Crystal, Space group, Case, observed, Theory, Remark, Result
ScIrGa₂, #63, pressure: 6 GPa, -, r2SCAN, -, lowest optical phonon frequency at Γ (imaginary shown as negative) 62.88 cm⁻¹
B₄AlSb₃As₂, #44, +1.5% uniaxial strain parallel to [001], -, WC, -, density of states within about 0.2 eV of the Fermi energy 0.071 states/eV per atom
NbTaRuC, #187, -, -, PET-OMAD-S (machine-learned potential), -, formation energy per atom -0.42 eV/atom
K₂O, #136, -, K2O (Fm-3m): formation enthalpy = -361.5 kJ/mol (298 K), r2SCAN, -, formation energy per atom -1.12 eV/atom
Y₂SbTe, #160, -, -, r2SCAN, -, "density of states within about 0.2 eV of the Fermi energy 0.607 states/eV per atom; mean Fermi velocity ⟨vF⟩ 3.504 10⁵ m/s; polarization-averaged intraband plasma energy 2.881 eV; intraband plasma frequency ωp (E ∥ ab) 3.336 eV; Drude plasma frequency for light polarized along c 1.629 eV; product of resistivity and electron mean free path, averaged over directions 23.27 10⁻¹⁶ Ω m²"
GaAl2PSb2, Imm2, -, -, r2SCAN, -, directionally averaged hole effective mass (harmonic mean) 0.193 m0
Rb₂NaP, #194, +0.75% isotropic strain within the (0001) plane, -, r2SCAN, -, E(ε) − E(0) 0.421 meV atom⁻¹; mean in-plane stress (negative in compression) 0.265 GPa
TaWGeSi₃, #99, -, -, PBEsol, -, formation energy per atom -0.38 eV/atom
ZrCu₄ZnAl₂, #123, -, -, MACE-MPA-0 (machine-learned potential), without LO-TO splitting, ω_max(Γ) 278 cm⁻¹
MgBeZn₂O₄, #156, -, -, PBEsol+U, -, atomic volume 10.3 Å³/atom
Mg₂Zr₃TiO₁₀, #8, -, -, rigid-ion Morse (force field), -, compression modulus 161 GPa
Cd₂SSe, #122, -, -, TASK, -, calculated direct band gap 2.250 eV